With LDA, we obtain for the (100) surface of Cu2Zn [C2/m] (3.9 Å film) a work function φ of 4.36 eV.
With PBEsol, we obtain for neutral Va_Ni in CoNiSi4 [Pmmn, orthorhombic] (cell size N_atoms = 24) a density of states within about 0.4 eV of the Fermi energy of 0.242 states/eV per atom.
Calculations on a neutral Hg interstitial in HgZnSeTe [P3m1] (36-atom cell) with HSEsol (remark: doubtful) yield a net magnetic moment of the simulation cell (spin only) of 0.000 μB.
With WC, we obtain for the (010) PdNiSi2 surface [Pmn21, orthorhombic] (slab thickness = 16.1 Å) a work function φ of 4.73 eV.
With rev-vdW-DF2, we obtain for a two-dimensional structure of Ge2SeTe [P21/m, monoclinic] (N = 2 layers) (remark: doubtful: the cells may differ in a second way, such as a distortion that only some of them made, so their differences needn't come from the stated change) a VBM depth below vacuum of 4.45 eV.
Calculations on the (010) GeCSi6 surface [Cm, monoclinic] (slab thickness = 7.3 Å) with MACE-MPA-0 (machine-learned potential) yield a surface energy γ of 1.05 J m⁻².
With PBEsol, we obtain for the (010) surface of Pb2ZrTiO6 [Amm2] (12.0 Å film) an average nearest-neighbour interatomic distance of 2.028 Å, a slab thickness between the outermost nuclei of 11.61 Å and a shortest interatomic distance of 1.748 Å.
With PBE+U, we obtain for neutral Va_Sc in Cu2InScO4 [P-3m1, trigonal] (cell size N_atoms = 32) a net magnetic moment of the simulation cell (spin only) of 3 μB and a largest local spin magnetic moment μ_spin of 0.239 μB.
With HSE06@PBE, we obtain for the (100) surface of BiSbSe3 [Pnma] (5.8 Å film) a VBM depth below vacuum of 5.73 eV.
With MACE-MPA-0 (machine-learned potential), we obtain for NbWO4 [P21/c, monoclinic] an atomic volume of 11.4 Å3/atom.
Calculations on GaAlAsSb [R3m, rhombohedral] with PBE0@PBE yield a calculated smallest valence-to-conduction band gap at the same k-point of 1.827 eV.
With PBEsol, we obtain for CaPbTe2 [R-3m] a m_e* of 0.18 mₑ.
With WC, we obtain for the (100) In2GaP3 surface [I-4m2, tetragonal] (slab thickness = 6.1 Å) a VBM depth below vacuum of 5.05 eV.
With PBEsol+D3(BJ), we obtain for a two-dimensional structure of Sb4Se3S3 (remark: doubtful) an E_vac − E_CBM of 4.41 eV.
Calculations on a (110) thin film of WGeSi (film thickness ~9 Å) with PBE yield a lattice parameter a of 4.647 Å, a b-axis lattice constant of 8.081 Å, an average nearest-neighbour interatomic distance of 2.561 Å and a thickness excluding van der Waals radii of 7.388 Å.
With PBEsol, we obtain for neutral O_i in hcp Ag (36-atom simulation cell, with respect to the elemental phases) a ΔE_f of 0.30 eV.